Simulation summary

PBE run on triclinic copper(II) hexafluorotitanate (CuTiF6) (P-1, #2) finished: ΔHf = -2.67 eV/atom
r2SCAN+rVV10 run on orthorhombic Fr2AgBi (Cmcm, #63) finished: ΔHf = -0.38 eV/atom
r2SCAN run on triclinic Na2Cu3MgO6 (P-1, #2) finished: ΔHf = -1.35 eV/atom
r2SCAN run on orthorhombic GdRh3Si2 (Imma, #74) finished: ΔHf = -1.11 eV/atom
r2SCAN run on tetragonal Ag2Cu2O3 (I41/amd, #141) finished: ΔHf = -0.51 eV/atom
r2SCAN+rVV10 run on TiNiAs (P-62m) finished: ΔHf = -0.83 eV/atom
r2SCAN run on LiTbO2 (R-3m) finished: ΔHf = -3.06 eV/atom
r2SCAN+D4 run on orthorhombic zirconium triiodide (ZrI3) (Cmcm, #63) finished: ΔHf = -1.09 eV/atom; vs experimental value: ZrI3 (phase not stated): formation enthalpy = -397.48 kJ/mol (298 K)